Calculated properties

According to r²SCAN+rVV10, hydridodimethylaluminium adsorbed on a full inhibitor layer of butanethiol (bound by BuSH → C4H9S* + ½ H2; 6.1 per nm²), less one molecule per cell, on bare Cu(111) (1.48 nm² cell) has a shortest distance from the molecule's Al to the surface's Cu of 2.77 Å, a shortest distance from the molecule's H to the surface's Cu of 1.61 Å, a shortest distance from the molecule's Al to an inhibitor's S of 2.35 Å, a height of the precursor's Al above the undisturbed layer's top heavy atom of -4.3 Å and a net Bader charge of the adsorbed molecule of 0.21 e.
At the HSE06-D3(BJ)//r²SCAN+rVV10 level, the reaction O-H* + AlHMe2 → O-AlHMe* + CH4 (AlHMe2 = hydridodimethylaluminium) at a full inhibitor layer of (dimethylamino)trimethylsilane (bound by SiMe3(NMe2) + H* → SiC3H9* + C2H7N; 2.8 per nm²), less one molecule per cell, on amorphous SiO2 with 4.1 OH per nm² (1.45 nm² cell) (remark: not checked against measurements; one patch of a glass that a learned potential made; the slab has a lower form) shows a transition-state energy (relative to the separated reactants) of -0.26 eV, an activation barrier (from the adsorbed state) of 0.72 eV, a shift of the transition-state energy by the inhibitor (inhibited less uninhibited surface, each at its best site) of 0.69 eV, a reaction energy (from the separated reactants to the adsorbed products) of -2.57 eV and a reaction energy (from the separated reactants to the separated products) of -2.36 eV.
According to transition-state theory on optB88-vdW//r²SCAN+rVV10, the reaction Co(CO)3(NO) → O* + C3CoNO3* at a full inhibitor layer of butanethiol (bound by BuSH → C4H9S* + ½ H2; 5.6 per nm²) on bare TiN(100) slab (at a gas pressure of 10 Pa, in a 1.78 nm² simulation cell) (remark: not checked against measurements; a higher saddle may lie on the way; an unconfirmed saddle; the inhibitors move aside, over an unknown barrier; the reference layer relaxed to a lower form; with estimated vibrations) has a log10 of the reverse rate constant in s⁻¹ (250 °C) of -1.4 and a log10 of the reaction probability per collision (250 °C) of -28.3.
According to optB88-vdW//r²SCAN+rVV10, trichloro(cyclopentadienyl)hafnium adsorbed on a full inhibitor layer of (dimethylamino)trimethylsilane (bound by SiMe3(NMe2) → SiC5H14N* + ½ H2; 2.0 per nm²) on pristine W(110) (1.48 nm² supercell) (remark: not checked against measurements) has a molecular adsorption energy (negative if bound) of -0.69 eV.